First-principles data

compound; space group; case; theory; remark; result
reaction Al(CH3)2(Cp)* → Al(CH3)2* + (Cp)* on Al/Sc-terminated Al3Sc(111); -; -; r2SCAN+rVV10//rev-vdW-DF2; this method puts whole depositions too far uphill; energy of reaction with all species adsorbed separately -1.04 eV
layered hexagonal Al0.83Sc0.17N doped with 4.17 cat% Lu, held flat; -; no applied stress, one SQS realization with cell contents Al38Sc8Lu2N48; HSE06 on r2SCAN+rVV10 geometries; this method missed its lab check; computed Eg (counting any defect levels) 3.35 eV
non-crystalline In-Zn oxide of metal composition In:Zn = 1:3; -; "Zn atom (bonded to 4 O; 3.06 Å from the defect) at an O vacancy (charge 0; the missing O was bonded to 2 In and 1 Zn; nearest metals Zn at 1.6 Å, In at 1.9 Å, In at 2.3 Å, Zn at 2.7 Å and Zn at 3.1 Å)"; LAK on r2SCAN geometries; "such values missed their lab check; a learned potential made the glass; it may ionize in a larger cell"; ⁶⁷Zn quadrupole coupling constant (C_Q) -27.6 MHz
disordered RuO2 layer on Ru(0001), with 3.8 OH per nm² (a model of ruthenium's native oxide); -; "reaction [C6H6N]* + Ru(tmm)(CO)3 → [C6H6N]Ru(tmm)(CO)2* + CO (Ru(tmm)(CO)3 = tricarbonyl(trimethylenemethane)ruthenium) at a full inhibitor layer of aniline (bound by aniline + OH* → C6H6N* + H2O; 3.8 per nm²), 10 Pa gas pressure, 1.57 nm² cell"; transition-state theory on r2SCAN+rVV10; "not checked against measurements; from a constrained structure, not a true saddle; one patch of a glass that a learned potential made; with estimated vibrations"; "Arrhenius activation energy of the reaction from the adsorbed state at 250 °C 3.41 eV; log10 of the attempt frequency for reaction from the adsorbed state in s⁻¹ at 250 °C 12.4; log10 k_fwd (k_fwd in s⁻¹, adsorbed reactant) at 250 °C -20.4; log10 of the reaction probability per impingement at T = 250 °C -33.9"
an N vacancy near the interface of pseudomorphic Al0.25Ga0.75N on GaN(0001); -; 4.1 Å into the Al0.25Ga0.75N from interface 2, the N face, (000-1), of GaN against Al0.25Ga0.75N, at a site bonded to 1 Al + 3 Ga; DFT-HSE06; "one site in one model; a metastable level; this method missed its lab check"; "vertical transition level relative to the valence band maximum of GaN, q = +3 → +2 1.48 eV; lattice relaxation energy following the vertical +3 → +2 transition 1.02 eV; vertical transition level relative to the valence band maximum of GaN, q = +2 → +3 -0.36 eV; lattice relaxation energy following the vertical +2 → +3 transition 0.82 eV; offset ΔQ of the potential energy minima in the configuration coordinate diagram, +3/+2 3.9 amu^½ Å"
two layers of pseudomorphic Cu on Rh(111); -; -; DFT-PBEsol; the added element's arrangement is assumed; work function φ 4.66 eV
amorphous silicon nitride with 20 at.% incorporated H (SiN:H, simulated as Si44N62H26); -; reaction Si-N + H2 → Si-H + H-N of one molecule with one Si-N bond, attack on Si bonded to 4 N, cleaving one typical 1.71 Å bond to N that links 3 Si, at 111° and 131° to that bond; PBE0-D3(BJ) on r2SCAN+rVV10 geometries; the glass is a bond-switching model; "computed gamma-point energy gap of the simulation cell before exposure to the molecule 6.01 eV; computed Γ-point electronic gap of the cell in the initial state (molecule in place, not yet reacted) 6.03 eV"
an isolated pair of neutral Zn and Ir atoms; -; lowest electronic state found, the interaction energy over the bare nuclei's repulsion; scalar-relativistic r2SCAN; "not checked against measurements; lacks spin-orbit coupling, which matters here"; "Coulomb screening function at an internuclear distance of 1 Å 0.00503; Coulomb screening function at an internuclear distance of 1.1 Å 0.00345; Coulomb screening function at an internuclear distance of 1.2 Å 0.00236; Coulomb screening function at an internuclear distance of 1.3 Å 0.00161; Coulomb screening function at an internuclear distance of 1.4 Å 0.00109; Coulomb screening function at an internuclear distance of 1.5 Å 0.000725"
wurtzite zinc(II) oxide; P63mc, #186; point defect Au_Zn, charge +2, spin 1/2, about Cs symmetry, nucleus: Zn with 4 O at 1.93 to 2.05 Å, 2.03 Å from the atom with the most spin; DD-PBE0 on HSE06 geometries; -; "CQ(⁶⁷Zn) 26.9 MHz; net unpaired spin inside the atomic Voronoi polyhedron -0.001 electrons"
hexagonal lanthana; -; point defect Bi_La, ground-state configuration in each charge state; DD-r2SCAN; not checked against measurements; "relaxation volume ΔV_rel of the +2 charge state, Fermi energy at the valence band edge 3.7 Å3; trace of the relaxation volume tensor for q = +2, EF at the CBM 4.6 Å3; strain derivative of the defect formation energy, dE_f/dε, for biaxial tension in the (001) plane, q = +2, EF at the VBM 141 meV/%; strain derivative of the defect formation energy for uniaxial stress along [100] (tensile strain positive), charge state +2, EF at the VBM, minimum over defect orientations 27 meV/%; upper limit over orientations of the formation energy vs. tensile strain slope, uniaxial stress along [100], charge +2, Fermi energy at the valence band edge 27 meV/%"
melt-quenched amorphous InGaZnO4 (quench rate 270 K/ps); -; "O atom (bonded to 1 In and 2 Ga; 2.52 Å from the defect) at an O vacancy holding one H (charge -1; as H on metal; the missing O was bonded to 1 In, 1 Ga and 1 Zn; nearest metals Zn at 1.5 Å, Ga at 2.0 Å, In at 2.8 Å, In at 3.2 Å and Ga at 3.3 Å)"; DFT-r2SCAN; "such values missed their lab check; a learned potential made the glass; it may ionize in a larger cell; metals trap two of the electrons, and in HSE06 such forms are almost never as stable as charge +1"; "¹⁷O quadrupolar coupling constant C_Q 5.58 MHz; asymmetry ηQ of the quadrupole coupling tensor 0.76"
TiRh3; Pm-3m, #221; r2SCAN-relaxed structure; DFT-r2SCAN; -; "ballistic-limit conductance per cross-sectional area, current crossing the (001) plane 1.06 ×10¹⁵ S/m²; ballistic-limit conductance per cross-sectional area, current crossing the (110) plane 1.04 ×10¹⁵ S/m²; ballistic-limit conductance per cross-sectional area, current crossing the (111) plane 1.06 ×10¹⁵ S/m²"
α-quartz SiO2(10-10) with 7.6 vicinal silanols per nm²; -; "band of the Si-O stretch of OH bonded to Si (mixed with the motion of the slab's own bonds; the lower in wavenumber of 2 such; 5 modes per cell), in-plane cell area of 1.3 nm²"; r2SCAN+rVV10; such values missed their lab check in r2SCAN+rVV10; "harmonic band position averaged over modes with intensities as weights 897 cm⁻¹; harmonic wavenumber with deuterium substituted for hydrogen 890 cm⁻¹"
gaseous SnClI2⁺; -; singlet, cation of: chlorodiiodotin; ωB97X-D3(BJ); -; "Sn–Cl distance 2.239 angstrom; central atom–ligand distance d(Sn–I) 2.538 angstrom; Cl–Sn–I angle 117 degrees; I–Sn–I angle 126 degrees"
dissociation of Mo((CH3)3CNH)(NH3)* into Mo(NH3)* and (CH3)3CNH* on Mo/N-terminated β-Mo2N(001); -; -; RPBE//rev-vdW-DF2; this method puts whole depositions too far uphill; energy of reaction with all species adsorbed separately 0.46 eV
Si40O70 model of amorphous SiOₓ with x = 1.75; -; one H2 molecule, at the migration bottleneck of one glass model, inside a ring with 8 Si and 7 O members, centred 2.19 Å from the nearest atom before gas insertion, tightest contact 2.22 Å from guest H to host O; r2SCAN+rVV10; "not checked against measurements; the glass is a bond-switching model"; "activation energy of permeability (peak of the lowest-barrier path across the glass, gas-phase reference) 0.38 eV; diffusion barrier (highest point on the lowest-barrier path through the glass, relative to the lowest-energy site) 0.52 eV; ΔE_ZPE for the barrier to permeation 0.11 eV"
a free-standing (001) film of 5 cation layers cut from monoclinic (P21/c) HfO2; -; bare; LDA on r2SCAN+rVV10 geometries; not checked against measurements; "E_surf (mean of both faces) 1.98 J m⁻²; relative energy ΔE referenced to monoclinic P21/c bulk 652.3 meV per cation; magnitude of the vacuum-level step across the film 0.01 eV"
AlN(10-10), with one NH2 on each top Al and one H on each top N; -; band of the scissor of NH2 bonded to Al (6 modes per cell), 0.9 nm² cell; r2SCAN+rVV10; not checked against measurements; infrared intensity per cell for polarization perpendicular to the surface 110 km/mol
vitreous HfSiO4; -; one H2O molecule, most stable site in a single supercell, center 2.44 Å from the nearest unperturbed host atom, shortest guest–host distance d(H–O) = 1.57 Å, static; r2SCAN+rVV10; "a learned potential made the glass; bonds of the glass change; for the intact gas, which may also react with the glass"; "overall charge on the molecule by Bader partitioning -0.03 e; maximum bond length in the molecule 1.034 angstrom; greatest distance moved by any atom of the glass 0.98 angstrom; deformation energy of the glass 2.16 eV"
the reactant complex of the gas-phase ligand exchange TaF5 + SiH2I2 → TaF4I + SiH2FI; -; singlet; ωB97M-V//ωB97X-D3(BJ); not checked against measurements; ΔH(298 K) relative to separated reactants -29.4 kJ mol⁻¹
OH-terminated amorphous Al2O3 (7.2 OH nm⁻²); -; "surface Al atom (bonded to 4 O, and to Si of the adsorbate; 1.6 Å below the adsorbate-free surface's top heavy atom) beside reacted SiCl2 (turned into Cl2HOSi (with OH from the slab, on Al)), 0.90 nm⁻² coverage"; HSE06 ΔSCF on r2SCAN+rVV10 geometries; "its lab check passed, but had no case like this; one small patch, and a learned potential made the glass; the surface is metastable, as it has a lower form; other products may be lower"; Al 2p3/2 core-level shift with respect to the substrate line -0.22 eV
non-crystalline In-Zn oxide of metal composition In:Zn = 1:5; -; "O atom (bonded to 1 In and 3 Zn; 2.96 Å from the defect) (the lower in coupling of 2 such) at an O vacancy holding one H (charge +1; as H on metal; the missing O was bonded to 4 Zn; nearest metals Zn at 1.9 Å, Zn at 2.0 Å, Zn at 2.0 Å, Zn at 2.8 Å and Zn at 3.1 Å)"; DFT-r2SCAN; "such values missed their lab check; a learned potential made the glass"; "¹⁷O quadrupolar coupling constant C_Q -1.57 MHz; asymmetry ηQ of the quadrupole coupling tensor 0.63"
amorphous 2:2:1 indium-gallium-zinc oxide; -; "Ga atom (neighbours O at 1.82, 1.82 and 1.91 Å; H at 1.54 Å; nearest metal In at 3.01 Å; 1.54 Å from the defect) at interstitial H (charge -1; as H on metal; nearest metals Ga at 1.5 Å, Ga at 2.5 Å, In at 2.6 Å, In at 3.0 Å and In at 3.1 Å)"; HSE06 on r2SCAN geometries; "such values missed their lab check; a learned potential made the glass; usually not the lowest form at this charge; includes a lasting rearrangement of the glass"; "⁷¹Ga quadrupolar coupling constant C_Q 27.4 MHz; asymmetry ηQ of the quadrupole coupling tensor 0.79"
a Si dangling bond (backed by two Si and one O) near the interface of HfO2/SiO2 on Si(001); -; 0.5 Å into the Si from interface 4, the lower (001) face of Si against SiO2, total charge 0, reaction: Si-H → bare Si + H on a nearby anion; RPBE + transition-state theory with a kT/h prefactor; "one path at one site in one model; no saddle lies above both ends; the same calculation in HSE06 missed its lab check"; "log10(kf/s⁻¹) with zero-point energy correction at 125 °C -16.4; log10(kf/s⁻¹) with zero-point energy correction at 400 °C -4.2"
the gas-phase dissociation Pd(OAc)2⁻ → Pd(OAc) + OAc⁻; -; -; ωB97M-V//ωB97X-D3(BJ); not checked against measurements; fragmentation energy at 0 K 2.32 eV
RhAl (rhodium aluminide); Pm-3m, #221; self-supporting film (orientation (110), thickness 1.05 nm), 5 atomic planes, ordered array of 8 F adatoms per nm² on the upper surface; PBEsol on rescaled r2SCAN geometries; not checked against measurements; adsorption energy per F atom relative to ½ F2 (negative = bound, no ZPE) -3.54 eV
InF3(s); R-3c; etch reaction InF3(s) + 2 H2(g) → InH2F(g) + 2 HF(g); HSE06-D3(BJ)//r2SCAN+rVV10; only r2SCAN+rVV10 has a lab check's verdict; overall reaction energy, normalised to the number of atoms removed 3.56 eV
Ru (ruthenium metal); P63/mmc, #194; hydrogen interstitial at the I1 intrinsic stacking fault on the (0001) plane; DFT-r2SCAN; -; "Bader charge of H at the lowest-energy site in the fault -0.22 e; dNN(H), lowest-energy fault site 1.921 angstrom; Bader charge on H in the bulk-like region far from the fault -0.23 e; shortest interatomic distance to H at a site far from the fault 1.924 angstrom; relaxation volume far from the fault 2.2 Å3"
gaseous [Ca(NEt2)2]2; -; -; PBE0-D3(BJ); -; "smallest Ca-N interatomic distance, central atom to ligand 2.225 angstrom; max. Ca-N bond length (central atom to ligand) 2.538 angstrom; intrinsic atomic orbital charge on the central Ca 1.75 e; q_Bader(Ca), central atom 1.55 e; through-space distance between the two central atoms 2.986 angstrom"
EtOH adsorbed on Si0.5Ge0.5(100)-(2×1), with one Cl on each dimer atom; -; associative (non-dissociative) adsorption at 0.82 nm⁻²; r2SCAN+rVV10; one random arrangement of the alloy; "E_def,surf 0.19 eV; adsorbate strain energy (distortion/interaction analysis) 0.01 eV; adsorbate-surface interaction energy relative to the deformed fragments -0.58 eV; nonlocal correlation contribution to the adsorption energy (dispersion) -0.25 eV"
CuAl2; I4/mcm; free-standing 0.99 nm thick (110) film, 9 atomic layers, both faces Al-terminated and cut 1.35 Å above the next Al layer, with 4.9 N atoms/nm² adsorbed in an ordered layer on the top face, 300 K, current along [001]; PBEsol on rescaled r2SCAN geometries; not checked against measurements; "width-normalised ballistic conductance for a chemical potential shift of -0.2 eV 6.08 G₀/nm; width-normalised ballistic conductance for a chemical potential shift of -0.1 eV 7.06 G₀/nm; width-normalised ballistic conductance for a chemical potential shift of +0.1 eV 7.01 G₀/nm; width-normalised ballistic conductance for a chemical potential shift of +0.2 eV 7.36 G₀/nm"
gaseous AlH3(AsH3); -; name: (arsine)trihydridoaluminium; ωB97M-V//ωB97X-D3(BJ); not checked against measurements; "vertical ionization potential 10.33 eV; IP_ad 9.14 eV; AEA (anion consists of loosely bound fragments) 0.61 eV; anion VDE (anion is a weakly bound complex of fragments) 2.88 eV"